Simulation summary

crystal & symmetry & case & method & remark & result & experiment \\
\hline
Ag3FO4S & P-43m, No. 215 & Ag-site Na, substitution level 1/12 & optB88-vdW & - & calculated max. energy gap near E_F 0.892 eV; calculated highest occupied to lowest unoccupied eigenvalue gap 0.892 eV & - \\
M'-LuTaO4 & P2/c & neutral Ta vacancy, 24-atom cell & r2SCAN meta-GGA & - & calculated max. energy gap near E_F 2.545 eV; calculated highest occupied to lowest unoccupied eigenvalue gap 0.098 eV & - \\
BeTe4Zn3 & P-4m2, No. 115 & Te-site P (next to 2 Be and 2 Zn), substitution level 1/16 & r2SCAN meta-GGA & - & calculated max. energy gap near E_F 2.200 eV; calculated highest occupied to lowest unoccupied eigenvalue gap 0.000 eV & - \\
BrF4Li & I-4, No. 82 & - & HSE06 hybrid DFT & - & calculated max. energy gap near E_F 5.190 eV; calculated highest occupied to lowest unoccupied eigenvalue gap 5.190 eV & - \\
kutnohorite C2CaMnO6 & - & - & HSE06 hybrid DFT & - & calculated max. energy gap near E_F 5.330 eV; calculated highest occupied to lowest unoccupied eigenvalue gap 5.330 eV; largest atomic spin magnetic moment 4.615 μ_B & - \\
Ag5Ba2LaS6 & C2/m, No. 12 & - & HSE06 hybrid DFT & - & calculated max. energy gap near E_F 2.265 eV; calculated highest occupied to lowest unoccupied eigenvalue gap 2.265 eV & - \\
ordered Cs0.5Rb0.5C & Pnma, No. 62 & neutral C vacancy, periodic cell with 32 atoms & DD-r²SCANH & - & calculated max. energy gap near E_F 3.026 eV; calculated highest occupied to lowest unoccupied eigenvalue gap 3.026 eV; net spin magnetisation per cell 2 μ_B; largest atomic spin magnetic moment 1.625 μ_B & - \\
C4CoCsO4 & I-4, No. 82 & - & HSE06 hybrid DFT & - & calculated max. energy gap near E_F 5.065 eV; calculated highest occupied to lowest unoccupied eigenvalue gap 5.065 eV & - \\
RbSb & P21/c & - & HSE06 hybrid DFT & - & calculated max. energy gap near E_F 1.168 eV; calculated highest occupied to lowest unoccupied eigenvalue gap 1.168 eV & RbSb (phase not stated): band gap = 0.88 eV \\
Ag2HPO4 & P3112 & - & MGGAC & - & calculated max. energy gap near E_F 1.798 eV; calculated highest occupied to lowest unoccupied eigenvalue gap 1.798 eV & - \\
dicalcium stannate & Pbam, No. 55 & Sn-site B, substitution level 1/4 & DD-RSH-CAM & doubtful & calculated max. energy gap near E_F 3.972 eV & undoped Ca2SnO4 (Pbam): band gap = 5.05 eV \\
iron(III) oxide bromide & P2/c, No. 13 & - & HSE06 hybrid DFT & - & calculated max. energy gap near E_F 2.704 eV; calculated highest occupied to lowest unoccupied eigenvalue gap 2.704 eV; largest atomic spin magnetic moment 4.011 μ_B & - \\